{"formula": "In8AuRb3", "sg": "#119", "xc": "r2SCAN+rVV10", "net spin moment [μB per atom]": 0.0}
{"formula": "Zn2TeSe", "sg": "#160", "case": "hydrogen interstitial", "xc": "r2SCAN+rVV10, against HSE06's band edges", "depth of the donor charge transition level from the CBM [eV]": 0.72, "acceptor transition level relative to the valence band maximum [eV]": 0.82, "ionization energy of the deepest defect level, measured from the nearer band edge [eV]": 0.72, "E_f(H_i⁺, EF = E_VBM) [eV]": 1.43}